With CAM-B3LYP, we obtain for LiK2BiCl6 [R3] (on the lattice of LiAg2BiCl6) a computed band gap of 7.5 eV.
With GGA-PBEsol, we obtain for Mg4SSe3 [Amm2] a volume of 25 Å³/atom.